1. amorphous In-Ga-Zn oxide (In:Ga:Zn = 3:1:1), In atom (neighbours O at 2.14, 2.15, 2.20, 2.20 and 2.31 Å; H at 1.89 Å; nearest metal Zn at 3.05 Å; 1.89 Å from the defect) at interstitial H (charge -1; as H on metal; nearest metals In at 1.9 Å, In at 2.2 Å, Ga at 2.8 Å, Zn at 2.9 Å and In at 2.9 Å): HSE06 on r2SCAN geometries (remark: such values missed their lab check, which had only other elements; a learned potential made the glass; usually not the lowest form at this charge) ¹¹⁵In quadrupole coupling C_Q (eQV_zz/h) 224 MHz, EFG asymmetry parameter η 0.64
2. a-GaZnO (Ga:Zn = 1:5), O atom (bonded to 4 Zn at 1.92 to 2.03 Å), pristine, quenched model 6: LAK on r2SCAN geometries (remark: such values missed their lab check; a learned potential made the glass) NQCC C_Q for ¹⁷O -0.90 MHz
3. ScAl in Pm-3m, Cu migration by the vacancy mechanism, on Al's site, paired with a vacancy of Al: RPBE on r2SCAN geometries (remark: the same calculation in r2SCAN missed its lab check; the whole cell distorts, so it may depend on the cell's size) activation energy of diffusion at a fixed vacancy concentration 2.43 eV
4. amorphous Ga-Zn oxide (Ga:Zn = 5:1), Zn atom (with a share of the trapped electrons; neighbours O at 1.94, 2.05 and 2.31 Å; nearest metal Ga at 2.49 Å; 3.03 Å from the defect) at interstitial H (charge -1; as a hydroxyl; nearest metals Ga at 2.4 Å, Ga at 2.5 Å, Ga at 2.5 Å, Ga at 2.6 Å and Zn at 2.6 Å): DFT-r2SCAN (remark: such values missed their lab check; a learned potential made the glass; metals trap two of the electrons; includes a lasting rearrangement of the glass) ⁶⁷Zn NQCC (C_Q) 30.3 MHz, EFG asymmetry parameter η 0.57
5. orthorhombic Si2N2O in #36, (B_Si–N_O) defect complex, charge +1, spin 1/2, about C1 symmetry, nucleus: N with 1 N at 1.53 Å and 1 Si at 1.75 Å, part of the defect and with the most spin: DFT-HSE06 ¹⁴N A-tensor eigenvalue of smallest magnitude -20.3 MHz, ¹⁴N HFC principal value A_ii (second largest in magnitude) -22.7 MHz, largest-magnitude principal component of the nitrogen-14 hyperfine interaction 106 MHz, core-polarization contribution to the ¹⁴N isotropic hyperfine coupling constant -42.6 MHz
6. clean Si0.5Ge0.5(001)-2×1, band of the rock of SiH2 bonded to C and Si (mixed with the motion of the slab's own bonds; Si-Si stretch of SiH2 bonded to C and Si; one mode per cell) at the reacting site after the step SiH3CH3(g) → SiH2CH3* + H* (at the two atoms of one dimer (bare Si and bare Si)), 2.5 nm² cell: r2SCAN+rVV10 (remark: the product may have lower forms) harmonic normal-mode frequency 454 cm-1
7. amorphous InGaZnO4 with 6.9 OH per nm², band of the C-C stretch of CH3 bonded to C (mixed with the skeletal bend at SiH2 bonded to N and O; bend of OH bonded to Ga and In; the 3rd highest in wavenumber of 3 such; one mode per cell) at the reacting site before the step O-H* + O-SiH2(NHtBu)* → (O)2SiH2* + tBuNH2 (earlier: SiH2(NHtBu)2 binds at O-H and loses NHtBu as tBuNH2), 1.2 nm² cell: r2SCAN+rVV10 (remark: not checked against measurements; one small patch, and a learned potential made the glass) IR intensity per cell with the field normal to the surface 24 km/mol
8. monoclinic P21/c Hf0.5Zr0.5O2 with 3.12% cation-site Ba doping and 1.56% of O sites vacant for charge compensation, epitaxially strained to the (111) plane of the polar phase at -1% biaxial strain, in its own lowest-energy orientation, single Zr16Hf15BaO63 SQS: HSE06 on r2SCAN+rVV10 geometries (remark: not checked against measurements; the monoclinic phase is strongly distorted) ΔE relative to the polar Pca2_1 film 10.4 meV per formula unit
9. substitutionally F-doped MgZnO2 (Pmc21, 6.25% of O sites, 2.6×10²¹ cm⁻³), ordered alloy, periodic array of neutral dopants, site beside 2 Mg and 2 Zn, at the undoped r2SCAN lattice, site symmetry m, no spin-orbit coupling: DFT-r2SCAN (remark: not checked against measurements; another form is close in energy, and other methods may prefer it) Fermi level relative to the conduction band minimum 1.530 eV
10. SiO2 on Si0.75Ge0.25(110) coherently strained to Si, Si dangling bond (backed by three Si, a centre of the Pb family) near the interface, 0.7 Å into the Si0.75Ge0.25 from interface 2, total charge 0, reaction: Si-H + HF → Si-F + H2: DFT-HSE06 (remark: one path at one site in one model; an end point may not be fully relaxed; the products have a lower arrangement; not checked against measurements) reverse barrier 1.30 eV
11. monoclinic HfO2, (C_O–Sc_Hf) defect complex, charge +1, spin 1, on the O site with 3 Hf at a mean 2.08 Å, about C1 symmetry, nucleus: O with 1 C at 1.32 Å, 1 Sc at 2.19 Å and 2 Hf at 2.32 to 2.76 Å, 1.32 Å from the atom with the most spin: DFT-HSE06 (remark: the ground state is unsure) oxygen-17 hyperfine interaction tensor eigenvalue closest to zero 8.55 MHz, ¹⁷O principal hyperfine coupling constant (middle by magnitude) -18.5 MHz, ¹⁷O HFC principal value A_ii (greatest in magnitude) -32.3 MHz, core-polarization contribution to the ¹⁷O isotropic hyperfine coupling constant 17.8 MHz
12. bulk solid SnF4 in I4/mmm, etch reaction SnF4(s) + 4 CF3COOH(g) → Sn(CF3COO)4(g) + 4 HF(g): ωB97M-V//r2SCAN+rVV10 (remark: only r2SCAN+rVV10 has a lab check's verdict) overall reaction energy, normalized per atom removed 1.77 eV